Formula	Symmetry	Case	Theory	Remark	Vacuum work function [eV]
PdAuSn8	C222	(010) slab, 17.3 Å thick layer	r²SCAN	-	4.09
rock-salt yttrium monoantimonide	Fm-3m	(001) slab, 15.3 Å thick layer	GGA-PBE	-	4.15
CoCuSn2	P-3m1	(11-20) surface, 6.0 Å film	r²SCAN	-	4.45
Nb2MoN3	Cmcm	(100) slab, 13.1 Å thick layer	GGA-PBE	-	3.91
NaCu4Sb2	R-3m	(11-20) slab, 10.7 Å thick layer	GGA-PBE	-	4.16
tetrapalladium sulfide (Pd4S)	P-42_1c	(001) slab, 11.1 Å thick layer	rev-vdW-DF2	-	4.70
ordered InP0.5As0.5	R-3m	(11-20) slab, 5.9 Å thick layer	GGA-PBEsol	-	4.63
CoAl	R-3m	(10-10) surface, 6.3 Å film	GGA-PBE	-	4.28
PdTe2	-	(10-10) film, about 11 Å thick, with I for the outermost Te	GGA-PBE	-	5.15
Cu2As	P4/nmm	(100) slab, 3.8 Å thick layer	r²SCAN	-	5.05
zinc-blende FeN	F-43m	(110) surface, 7.4 Å film	RPBE	doubtful	4.84
dinickel boride (Ni2B)	I4/mcm	(101) slab, 4.8 Å thick layer	vdW-DF2	-	4.89